Computed values

Crystal	Case	Method	Remark	Shift of the vacuum level from the unmodified surface (against the potential deep in the slab) [eV]
initially bare diamond(100), with symmetric dimers (2×1), after adsorbing 19.8 Cl per nm²	1.01 nm² cell	RPBE//r2SCAN+rVV10	a rebuilt layer, which a real surface needn't reach; r2SCAN+rVV10 missed its lab check on level shifts; r2SCAN+rVV10's magnetism here may be an artefact	0.13